Simulation summary

[GGA-PBEsol] 8H-ZnS in No. 186, started as P63mc: computed lowest direct bandgap = 2.104 eV [expt.: band gap 3.83 eV (8H)]
[MACE-MPA-0 (machine-learned potential)] Co1 Cu3 Nb4 Ti4 W4 in No. 215 (remark: without LO-TO splitting): ω_max(Γ) = 233 cm⁻¹
[r²SCAN] Ga1 Mo1 Rh6 in No. 123, +2.4% uniaxial strain along [100]: cell volume per atom = 14 Å³/atom
[HSE06] Hf1 Mo1 Si1 in No. 189: computed energy band gap = 0.0 eV
[MVS] Cl6 Cs1 Hg1 Tl1 in No. 149 (remark: doubtful): direction-averaged hole mass m_h (harmonic mean) = 5.584 m0
[r²SCAN] Pt5NiGe3 in Amm2, at 6 GPa: cell volume per atom = 15 Å³/atom
[HSE06] CaSn2Te3 in P-3m1, +1% biaxial strain in the (0001) plane: computed energy band gap = 0.9 eV
[MS1] MnNi6In in P4/mmm: DOS near E_F (about ±0.2 eV) = 0.442 states/eV per atom, DOS spin polarization near E_F = -10.82 %, maximum site-projected spin moment = 3.587 Bohr magnetons
[PET-OMat-S (machine-learned potential)] Au1 Rh2 Y3 in No. 123 (remark: without LO-TO splitting): ω_max(Γ) = 195 cm⁻¹
[GGA-PBEsol] MnFe3In4 in P4/mmm: bulk modulus = 103 GPa
[MACE-MPA-0 (machine-learned potential)] Ag1 Cu1 P1 S4 in No. 82: arithmetic mean of the Voigt and Reuss shear moduli = 9.55 GPa, Young's modulus (Voigt–Reuss–Hill average) = 25.85 GPa, C11 = 40.00 GPa, C12 = 20.78 GPa, C13 = 27.17 GPa, C33 = 33.85 GPa
[PET-OMAD-S (machine-learned potential)] As4 Li1 Pt3 Sr2 in No. 115: bulk modulus = 95 GPa